Computed values

Task: estimate the rSCAN result for substitutional Br on the O site (Br_O) (4-fold site) in Zr3GeO8 in #42 (on 1 of 16 sublattice sites).
Answer: total magnetic moment per cell 1 Bohr magnetons and max. atomic spin moment ms 0.308 Bohr magnetons

Q: What does HSEsol give for a hcp aluminum(10-11) slab in #194 (thickness t = 10.9 Å)?
A: The vacuum work function is 4.16 eV.
In the lab, Al (phase not stated) shows a work function of 4.2 eV (average over surfaces).

Task: estimate the r2SCAN+rVV10 result for Ta2NbWSe8 in Pmm2.
Answer: D(E) averaged from about 0.4 eV below to about 0.4 eV above EF 0.529 states/eV per atom

Q: What does MS1 give for heazlewoodite-type trinickel diselenide (remark: doubtful: it includes the strain energy of another functional's geometry)?
A: The formation energy from the elements is -0.22 eV/atom.
Experiment gives it a formation enthalpy of -0.3721 eV/atom (298.15 K, direct reaction calorimetry).

Task: estimate the HSE06+D3(BJ) result for substitutional Nb on the Hf site (Nb_Hf) (next to 6 Te) in ZrHf2SeTe5 in #156 (on 1 of 8 sublattice sites).
Answer: D(E) averaged from about 0.4 eV below to about 0.4 eV above EF 0.200 states/eV per atom

Task: estimate the r2SCAN+D3(BJ) result for substitutional In on the Ta site (In_Ta) in tantalum disulfide in #166 (x_In = 25%).
Answer: lattice constant a 3.500 Å, c lattice constant 17.88 Å, doped-site bond distance d_avg, averaged over the 6 nearest neighbours 2.572 Å and relative change in volume per atom 6.727 %

Task: estimate the r2SCAN result for the (11-20) surface of CoNi3 in P-6m2 (3.7 Å film).
Answer: D(E) averaged from about 0.2 eV below to about 0.2 eV above EF 0.952 states/eV per atom, spin polarisation in the vicinity of the Fermi level -70.92 % and max. atomic spin moment ms 2.128 Bohr magnetons

Q: What does LDA give for tavorite-type HFeSO5 in #15 (remark: not the ground state; doubtful: the moment doesn't fit the electron count, so bands are partly filled on this k-mesh)?
A: The max. atomic spin moment ms is 3.602 Bohr magnetons.
Experimentally, HFeSO5 (Pnma) has an ordered moment of 4.55 μB (for Fe, 4.2 K, neutron powder diffraction).

Task: estimate the HSE06 result for a film with its surfaces parallel to the (11-20) planes of HfMgAs2 (film thickness ~8 Å, plane indexed on the ordered lattice, Bi replacing the outermost As atoms).
Answer: theoretical energy band gap 0.00 eV

Task: estimate the SCAN+rVV10 result for the (10-11) surface of AlB2 in P6/mmm (18.3 Å film) (remark: doubtful: it includes the strain energy of another functional's geometry).
Answer: surface energy 1.75 J/m2

Task: estimate the PBEsol result for SrIn2S4 in I422.
Answer: optical absorption threshold at 10 per micron 3.010 eV, 589 nm reflectivity 23.63 %, 589 nm refractive index 2.892, extinction coefficient at 589 nm 0.001, 193 nm refractive index 2.017 and extinction coefficient at 193 nm 2.273

Q: What does mBEEF give for the (10-10) surface of Y3AuAl3Si2 in P-62m (17.9 Å film)?
A: The D(E) averaged from about 0.2 eV below to about 0.2 eV above EF is 0.397 states/eV per atom.